Computed values

When orthorhombic cesium lead tribromide is calculated with DFT (PBE) (remark: doubtful: the result may have an error that comes from the set-up or the analysis), the electron band mass is 0.68 m0.
When NaCrSe2 (R-3m) (+1.5% shear strain between [0001] and [1-100]) is calculated with PET-OMat-S (machine-learned potential) (remark: without LO-TO splitting), the ω_max(Γ) is 255 cm^-1.
We ran MACE-MPA-0+D3(BJ) (machine-learned potential) on monoclinic YAl2Cu3O6 (C2/m, No. 12) and found that its polycrystalline shear modulus in the Voigt-Reuss-Hill approximation is 61.89 GPa, its Young's modulus E in the Hill approximation is 163.2 GPa, its Poisson's ratio νH in the Hill approximation is 0.318, its longitudinal sound speed in the polycrystalline material is 6.729 km/s, its vt (polycrystal) is 3.474 km/s and its θD from the mean sound velocity is 511.7 K.
We ran DFT (PBEsol) on SnSTe (F-43m) (on the lattice of MoSTe) and found that its mean NN distance is 2.623 Å and its mean distance d_avg of the 3 nearest atoms from the Sn site is 2.537 Å.
When hexagonal GeSnO4 (P63mc, No. 186) is calculated with DFT (PBEsol), the electron band mass is 0.29 m0.
We ran r2SCAN+rVV10 on hexagonal InVTe4 (P-6m2, No. 187) (magnetic ordering: ferromagnetic) and found that its total magnetic moment per atom is 0.29 μB/atom.
We ran DFT (PBEsol) on monoclinic NbW4 (C2/m, No. 12) and found that its heat of formation is -0.06 eV atom⁻¹.
When hexagonal Ga3NO3 (P63/m, No. 176) (-0.5% isotropic strain within the (0001) plane) is calculated with vdW-DF-C09 (remark: doubtful: the gap is so narrow that the bands may be crossed or inverted), the calculated Eg is 0.06 eV.
We ran SCAN on orthorhombic AgSbAsI (Pmc21, No. 26) (remark: doubtful: it includes the strain energy of another functional's geometry) and found that its heat of formation is 0.23 eV atom⁻¹.
We ran PET-MAD-S 1.6 (machine-learned potential) on rhombohedral Al2PAs (R3m, No. 160) (-1% isotropic strain within the (0001) plane) and found that its mean atomic volume is 21.4 A^3/atom.
We ran PET-OMAD-S (machine-learned potential) on trigonal WTiRh3Al7 (P312, No. 149) (remark: without LO-TO splitting) and found that its ω_max(Γ) is 375 cm^-1.
When trigonal zinc silicon nitride (P3m1, No. 156) (+1% isotropic strain within the (11-20) plane) is calculated with PET-MAD-S 1.6 (machine-learned potential), the mean atomic volume is 10.6 A^3/atom.
When KPb2PCl2 (P-6m2) is calculated with PBE+D3(BJ) (remark: without LO-TO splitting), the ω_max(Γ) is 239 cm^-1.
We ran DFT (PBEsol) on monoclinic CoPtNi2 (C2/m, No. 12) and found that its total magnetic moment per atom is 0.87 μB/atom.
We ran DFT (PBE) on orthorhombic Ta2WSi6 (C222, No. 21) and found that its heat of formation is -0.37 eV atom⁻¹.
When hexagonal ZrVN2 (P-6m2, No. 187) (at a pressure of 7.5 GPa) is calculated with DFT (PBE), the mean atomic volume is 10.1 A^3/atom.